Calculated properties

DFT-r2SCAN predicts that a substitutional titanium impurity at the yttrium site (Ti_{Y}) in cubic Y2O3 (space group Ia-3, #206) (in its lowest form at each charge) (remark: not checked against measurements) has a defect relaxation volume in charge state +1 at EF = E_VBM of -15.1 Å^3, a relaxation volume in charge state +1 with the Fermi level at the conduction band minimum of -10.7 Å^3, a rate of change of the formation energy with equibiaxial tensile strain in (001), charge +1, Fermi level at the top of the valence band of 139 meV/%, a strain derivative of the defect formation energy for uniaxial stress along [110] (tensile strain positive), charge state +1, EF at the VBM, minimum over defect orientations of 42 meV/% and a maximum strain derivative of the defect formation energy over orientations, uniaxial tension along [110], charge state +1, Fermi level at the VBM of 70 meV/%. DD-r²SCAN gives Zn on Ga's site next to a vacancy of P in zinc-blende GaP (space group F-43m) (in its lowest form at each charge) (remark: not checked against measurements) a defect relaxation volume in charge state -1 at EF = E_VBM of -12.5 Å^3, a relaxation volume in charge state -1 with the Fermi level at the conduction band minimum of -9.6 Å^3, a biaxial strain coefficient of the defect formation energy ((001) plane, tensile positive), lowest value over all orientations, charge state -1, Fermi energy at the valence-band edge of 44 meV/%, an upper bound over defect orientations of the formation energy change per unit tensile biaxial strain in the (001) plane, charge -1, Fermi level at VBM of 154 meV/%, a strain derivative of the defect formation energy for uniaxial stress along [110] (tensile strain positive), charge state -1, EF at the VBM, minimum over defect orientations of 9 meV/% and a maximum strain derivative of the defect formation energy over orientations, uniaxial tension along [110], charge state -1, Fermi level at the VBM of 132 meV/%. DFT-r2SCAN gives the boron–indium complex (B_{Ga}–In_{Ga}) in wurtzite GaN (space group P6_3mc, #186) (in its lowest form at each charge) (remark: not checked against measurements) a defect relaxation volume in charge state +1 at EF = E_VBM of 1.0 Å^3, a relaxation volume in charge state +1 with the Fermi level at the conduction band minimum of 6.7 Å^3, a rate of change of the formation energy with equibiaxial tensile strain in (001), charge +1, Fermi level at the top of the valence band of 55 meV/%, a strain derivative of the defect formation energy for uniaxial stress along [100] (tensile strain positive), charge state +1, EF at the VBM, minimum over defect orientations of 3 meV/% and a maximum strain derivative of the defect formation energy over orientations, uniaxial tension along [100], charge state +1, Fermi level at the VBM of 27 meV/%. DFT-r2SCAN gives Mo on Ta's site next to a vacancy of Ta in θ-TaN (space group P-6m2) (in the lowest form on its migration path) (remark: a rival form or path lies close; not checked against measurements) a trace of the relaxation volume tensor of -5.3 Å^3. DFT-HSE06 predicts that the hafnium–silicon complex (Hf_{La}–Si_{La}) in hexagonal La2O3 (in its lowest form at each charge) (remark: not checked against measurements) has a defect relaxation volume in charge state +2 at EF = E_VBM of -6.1 Å^3, a relaxation volume in charge state +2 with the Fermi level at the conduction band minimum of -4.4 Å^3, a rate of change of the formation energy with equibiaxial tensile strain in (001), charge +2, Fermi level at the top of the valence band of 395 meV/%, a strain derivative of the defect formation energy for uniaxial stress along [100] (tensile strain positive), charge state +2, EF at the VBM, minimum over defect orientations of 62 meV/% and a maximum strain derivative of the defect formation energy over orientations, uniaxial tension along [100], charge state +2, Fermi level at the VBM of 70 meV/%. DFT-r2SCAN predicts that a platinum interstitial (Pt_{i}) in wurtzite ZnO (space group P6_3mc, #186) (in the lowest form on its migration path) (remark: a rival form or path lies close; not checked against measurements) has a relaxation volume in charge state 0 of 19.4 Å^3. DD-r²SCAN predicts that the arsenic–zinc complex (As_{Ga}–Zn_{Ga}) in zinc-blende GaAs (in its lowest form at each charge) has a relaxation volume in charge state 0 of 6.4 Å^3, a biaxial strain coefficient of the formation energy, (001) plane, tensile strain positive, charge state q = 0 of -34 meV/%, a dE_f/dε for uniaxial stress ∥ [110] (ε > 0 in tension, q = 0, min. over orientations) of -25 meV/% and a rate of change of the formation energy with uniaxial-stress tensile strain along [110], q = 0, highest value over orientations of -8 meV/%. DFT-HSE06 predicts that the hafnium–vacancy complex (Hf_{Al}–V_{Al}) in sapphire (Al2O3) (in its lowest form at each charge) (remark: not checked against measurements) has a defect relaxation volume in charge state -1 at EF = E_VBM of 13.2 Å^3 and a relaxation volume in charge state -1 with the Fermi level at the conduction band minimum of 5.0 Å^3. DFT-r2SCAN predicts that a phosphorus interstitial (P_{i}) in cubic CoAl intermetallic (space group Pm-3m, #221) (another low site, P next to 3 Co and 2 Al, host Co displaced off the lattice sites, 1.03 Å from the nearest ideal Co site) (remark: run without spin, though r2SCAN would give the crystal moments; rough, from a coarse k-mesh) has a trace of the relaxation volume tensor of 23.6 Å^3. DD-r²SCAN gives the silicon–vacancy complex (Si_{C}–V_{C}) in 4H-SiC (in its lowest form at each charge) (remark: not checked against measurements) a defect relaxation volume in charge state +2 at EF = E_VBM of 14.4 Å^3, a relaxation volume in charge state +2 with the Fermi level at the conduction band minimum of 15.4 Å^3, a rate of change of the formation energy with equibiaxial tensile strain in (001), charge +2, Fermi level at the top of the valence band of -371 meV/%, a strain derivative of the defect formation energy for uniaxial stress along [100] (tensile strain positive), charge state +2, EF at the VBM, minimum over defect orientations of -210 meV/% and a maximum strain derivative of the defect formation energy over orientations, uniaxial tension along [100], charge state +2, Fermi level at the VBM of -70 meV/%. DFT-r2SCAN gives the magnesium–hydrogen complex (Mg_{Si}–H_{i}) in beta-Si3N4 (in its lowest form at each charge) (remark: not checked against measurements) a relaxation volume in charge state 0 of 10.8 Å^3. DD-r²SCAN gives the fluorine–scandium complex (F_{O}–Sc_{Mg}) in rock-salt MgO (in its lowest form at each charge) (remark: the pair may not be bound; not checked against measurements) a defect relaxation volume in charge state +2 at EF = E_VBM of 8.2 Å^3, a relaxation volume in charge state +2 with the Fermi level at the conduction band minimum of 28.9 Å^3, a rate of change of the formation energy with equibiaxial tensile strain in (001), charge +2, Fermi level at the top of the valence band of -129 meV/% and a slope of defect formation energy vs. tensile strain, uniaxial stress along [110], charge +2, Fermi level at the valence band edge of -61 meV/%.